compound & space group & functional & result \\
\hline
manganese iron boride MnFe2B4 & Immm & r²SCAN & average atomic basin volume of manganese from Bader analysis 8.1 Å³; average atomic basin volume of iron from Bader analysis 9.0 Å³; average atomic basin volume of boron from Bader analysis 7.3 Å³ \\
V-Fe-Co compound V6FeCo & I4/mmm & r²SCAN & average atomic basin volume of vanadium from Bader analysis 11.8 Å³; average atomic basin volume of iron from Bader analysis 14.8 Å³; average atomic basin volume of cobalt from Bader analysis 14.9 Å³ \\
cerium nickel chloride CeNiCl6 & P-31m & r²SCAN+U+rVV10 & average atomic basin volume of cerium from Bader analysis 17.9 Å³; average atomic basin volume of nickel from Bader analysis 10.1 Å³; average atomic basin volume of chlorine from Bader analysis 30.7 Å³ \\
Sc-Ru-Cu compound Sc6RuCu & I4/mmm & r²SCAN & average atomic basin volume of scandium from Bader analysis 18.6 Å³; average atomic basin volume of ruthenium from Bader analysis 32.1 Å³; average atomic basin volume of copper from Bader analysis 24.1 Å³ \\
K2SSb2Sc2 & I4/mmm & r²SCAN+rVV10 & average atomic basin volume of potassium from Bader analysis 24.3 Å³; average atomic basin volume of scandium from Bader analysis 12.0 Å³; average atomic basin volume of antimony from Bader analysis 55.8 Å³; average atomic basin volume of sulfur from Bader analysis 26.0 Å³ \\
C5H5BBrF4N & C2/c & r²SCAN+rVV10 & average atomic basin volume of carbon from Bader analysis 10.2 Å³; average atomic basin volume of hydrogen from Bader analysis 5.2 Å³; average atomic basin volume of boron from Bader analysis 1.0 Å³; average atomic basin volume of nitrogen from Bader analysis 12.3 Å³; average atomic basin volume of bromine from Bader analysis 35.3 Å³; average atomic basin volume of fluorine from Bader analysis 15.7 Å³ \\
perovskite CaCrO3 & - & r²SCAN+U & average atomic basin volume of calcium from Bader analysis 10.9 Å³; average atomic basin volume of chromium from Bader analysis 6.7 Å³; average atomic basin volume of oxygen from Bader analysis 11.6 Å³ \\
KO10P3Th & P2_12_12_1 & r²SCAN & average atomic basin volume of potassium from Bader analysis 21.4 Å³; average atomic basin volume of thorium from Bader analysis 17.0 Å³; average atomic basin volume of phosphorus from Bader analysis 2.9 Å³; average atomic basin volume of oxygen from Bader analysis 16.5 Å³ \\
strontium lanthanum tin oxide SrLa2SnO & P4/mmm & r²SCAN+rVV10 & average atomic basin volume of strontium from Bader analysis 19.3 Å³; average atomic basin volume of lanthanum from Bader analysis 25.5 Å³; average atomic basin volume of tin from Bader analysis 45.9 Å³; average atomic basin volume of oxygen from Bader analysis 13.3 Å³ \\
PZO (PbZrO3) & Cm & r²SCAN & average atomic basin volume of lead from Bader analysis 21.4 Å³; average atomic basin volume of zirconium from Bader analysis 10.1 Å³; average atomic basin volume of oxygen from Bader analysis 13.8 Å³ \\
Mg-Ag-In compound Mg6Ag2In & Immm & r²SCAN & average atomic basin volume of magnesium from Bader analysis 9.5 Å³; average atomic basin volume of silver from Bader analysis 42.1 Å³; average atomic basin volume of indium from Bader analysis 51.8 Å³ \\
LaPt4Al & Cmmm & r²SCAN & average atomic basin volume of lanthanum from Bader analysis 19.9 Å³; average atomic basin volume of platinum from Bader analysis 21.1 Å³; average atomic basin volume of aluminum from Bader analysis 5.9 Å³ \\
O6SeSr3 & P2_1/c & r²SCAN & average atomic basin volume of strontium from Bader analysis 16.3 Å³; average atomic basin volume of selenium from Bader analysis 6.3 Å³; average atomic basin volume of oxygen from Bader analysis 13.8 Å³ \\
SrNb2Ir2 & I4/mmm & r²SCAN & average atomic basin volume of strontium from Bader analysis 18.0 Å³; average atomic basin volume of niobium from Bader analysis 15.9 Å³; average atomic basin volume of iridium from Bader analysis 28.3 Å³ \\
Zr2TiNi3PdAs4 & Pm & r²SCAN & average atomic basin volume of zirconium from Bader analysis 13.5 Å³; average atomic basin volume of titanium from Bader analysis 10.6 Å³; average atomic basin volume of nickel from Bader analysis 12.9 Å³; average atomic basin volume of palladium from Bader analysis 17.8 Å³; average atomic basin volume of arsenic from Bader analysis 20.5 Å³ \\
silver gold antimonide Ag7Au4Sb & C2/m & r²SCAN & average atomic basin volume of silver from Bader analysis 16.5 Å³; average atomic basin volume of gold from Bader analysis 19.8 Å³; average atomic basin volume of antimony from Bader analysis 21.2 Å³ \\
Hf-Cr-Al compound HfCrAl6 & P4/mmm & r²SCAN & average atomic basin volume of hafnium from Bader analysis 17.1 Å³; average atomic basin volume of chromium from Bader analysis 15.0 Å³; average atomic basin volume of aluminum from Bader analysis 15.8 Å³ \\
yttrium manganese gallium germanide Y3MnGa3Ge2 & P-62m & r²SCAN & average atomic basin volume of yttrium from Bader analysis 16.0 Å³; average atomic basin volume of manganese from Bader analysis 16.7 Å³; average atomic basin volume of gallium from Bader analysis 20.3 Å³; average atomic basin volume of germanium from Bader analysis 26.1 Å³ \\
zinc manganese chromium telluride ZnMnCr4Te8 & F-43m & r²SCAN+rVV10 & average atomic basin volume of zinc from Bader analysis 17.4 Å³; average atomic basin volume of manganese from Bader analysis 16.9 Å³; average atomic basin volume of chromium from Bader analysis 12.3 Å³; average atomic basin volume of tellurium from Bader analysis 35.9 Å³ \\
TiPtCuZn & F-43m & r²SCAN & average atomic basin volume of titanium from Bader analysis 9.5 Å³; average atomic basin volume of platinum from Bader analysis 21.8 Å³; average atomic basin volume of copper from Bader analysis 13.4 Å³; average atomic basin volume of zinc from Bader analysis 11.8 Å³ \\
calcium protactinium molybdenum oxide CaPaMo2O8 & I-4 & r²SCAN+U & average atomic basin volume of calcium from Bader analysis 10.7 Å³; average atomic basin volume of protactinium from Bader analysis 14.9 Å³; average atomic basin volume of molybdenum from Bader analysis 10.9 Å³; average atomic basin volume of oxygen from Bader analysis 12.5 Å³ \\
Sc-Cu-Zn compound Sc2Cu4Zn5 & Fmmm & r²SCAN & average atomic basin volume of scandium from Bader analysis 12.2 Å³; average atomic basin volume of copper from Bader analysis 16.1 Å³; average atomic basin volume of zinc from Bader analysis 15.8 Å³ \\
C14H16CoO9 & P-1 & r²SCAN+rVV10 & average atomic basin volume of cobalt from Bader analysis 9.3 Å³; average atomic basin volume of hydrogen from Bader analysis 4.5 Å³; average atomic basin volume of carbon from Bader analysis 8.9 Å³; average atomic basin volume of oxygen from Bader analysis 14.8 Å³ \\
Ni-Rh-Cu compound NiRh4Cu & P4/mmm & r²SCAN & average atomic basin volume of nickel from Bader analysis 10.7 Å³; average atomic basin volume of rhodium from Bader analysis 14.1 Å³; average atomic basin volume of copper from Bader analysis 10.8 Å³ \\